Calculated properties

Mg2ScRuO6 (space group R3, No. 146)
functional: r2SCAN
calculated least direct gap: 1.50 eV

BaPb3Cl4F4 (space group P4mm, No. 99)
functional: HSE06
calculated least direct gap: 4.89 eV
density: 6.32 g/cm³
energy above competing phases: 9 meV/atom

ZnCoF6 (space group R-3, No. 148)
functional: r²SCAN+U
volume: 11 Å³ per atom

Li3DyS3 (space group R-3)
functional: r2SCAN
remark: 4f moments left out
magnetic moment: 0.0 μB per atom

NaPF6 (space group R-3, No. 148)
functional: r2SCAN
shear modulus: 11 GPa
Young's modulus: 25 GPa

K5YO4 (space group I-42m, No. 121)
functional: r2SCAN
density: 2.70 g/cm³
energy above competing phases: 222 meV/atom
cohesive energy: 3.66 eV/atom

K4PbO4 (space group I-42m)
functional: r2SCAN
formation energy: -1.3 eV per atom

murdochite-type Ni6MnO8
functional: r²SCAN+U
largest atomic moment: 2.66 μB
magnetisation: 0.24 T
lead of parallel spins over the best other order: -93 meV per magnetic atom

Mn2Co2N (space group P4/mmm), (101) surface
functional: r2SCAN
work function: 3.7 eV

CdIrTe2Cl (space group Pca21, No. 29)
functional: r²SCAN+rVV10
formation energy: -0.6 eV per atom

Na2HgO2 (space group I4/mmm, No. 139)
functional: r²SCAN+rVV10
density: 6.19 g/cm³
energy above competing phases: -146 meV/atom
cohesive energy: 2.97 eV/atom

LuUCN (space group P4/mmm)
functional: r2SCAN
volume: 14 Å³ per atom